Calculated properties

r2SCAN+rVV10 predicts that the etch step F2(g) → F (on a further Si and a further Si) + F (on a further Si), with the surface's Si-Si parted (the first reaction of F2 near the Si-O back bond of (*O)2(*SiF)SiF; O inserted in two of its back bonds) on F-Si(100) surface (2×1, 1 F on each dimer atom) (cell area 1.18 nm²) (remark: the saddle may be that of another motion; so low a frequency is only rough) has a transition-state imaginary frequency ν‡ (lower limit) of 71 cm⁻¹.

r2SCAN+rVV10 gives the etch step (*O)3SiF + HF(g) + NH3(g) → (*O)2SiF2 + *OH + NH3(g) (HF breaking the Si-O back bond, with NH3 as the proton's relay) on α-cristobalite SiO2(101) with 4.9 F per nm² (1.63 nm² cell) (remark: the saddle covers only a later part of the step; so low a frequency is only rough) a transition-state imaginary frequency ν‡ (lower limit) of 124 cm⁻¹.

r2SCAN+rVV10 predicts that the reaction Si3H8(g) + H* → SiH3* + Si2H6(g) (exchange with a surface group; the molecule's Si atom gives one of its own H atoms to the leaving group, and takes the surface's) at a surface Ge atom next to Ge on H-covered Si(001)-2×1 (2.36 nm² cell) has a lower bound on the magnitude of the imaginary frequency at the transition state of 79 cm⁻¹.